First-principles data

[r²SCAN+U] KBaFeWO₅F (space group Imm2): largest atomic magnetic moment = 3.49 Bohr magnetons, magnetisation μ0M = 0.00 T, min(E_non-FM) − EFM = -4 meV per magnetic atom
[r²SCAN+U] Mg₂FeSbO₆ (space group R3): mass per unit volume = 5.06 g/cc, E_hull (compound itself excluded from the hull) = 16 meV/atom
[AMSET without the carriers' screening of phonons (r²SCAN's bands fitted to HSE06's, with spin-orbit coupling)] CdZn7Se8 (space group F-43m): μn at 900 K from AMSET = 89 cm²/(V s), maximum n-type power factor at 900 K (AMSET) = 5.0 μW/(cm K²), n-type Seebeck coefficient S (10¹⁹ cm⁻³, 900 K, AMSET) = -198 uV/K, maximum n-type thermoelectric figure of merit at 900 K for an assumed κL = 0.35, second-best-axis μn at 900 K computed with AMSET = 89 cm²/(V s), electron POP scattering rate at 900 K (undoped crystal) = 119.2 per ps
[r²SCAN+rVV10] Si₃B₄O₁₂ (space group C2): volume = 11 Å3/atom
[DFT (r2SCAN)] HgCdP4 (space group Pc), (111) surface (remark: may be polar): E_surf = 0.6 J/m^2
[hybrid DFT (HSE06)] ZnAlSbTe (space group R3m): calculated minimum vertical gap between the valence and conduction bands = 2.00 eV, mass per unit volume = 4.86 g/cc, E_hull (compound itself excluded from the hull) = 11 meV/atom
[r²SCAN+rVV10] Tb₄CoFeAlCrO₁₂ (space group P1̄), temperature: 300 (remark: without scattering by spins): largest eigenvalue of κ_lat (r2SCAN, phonon BTE, T = 300 K) = 8.29 W m⁻¹ K⁻¹, average lattice thermal conductivity κL at room temperature without isotope scattering (Boltzmann transport equation, r2SCAN) = 7.90 W m⁻¹ K⁻¹, a-axis lattice thermal conductivity at room temperature (r2SCAN, phonon BTE) = 7.96 W m⁻¹ K⁻¹, lattice contribution to the thermal conductivity along b at room temperature (Boltzmann transport, r2SCAN meta-GGA) = 7.53 W m⁻¹ K⁻¹, κph ∥ c (300 K, BTE, r2SCAN) = 8.20 W m⁻¹ K⁻¹
[hybrid DFT (HSE06)] Cu3Au3Ta2Te8 (space group R3m): magnetic moment = 0.0 Bohr magnetons per atom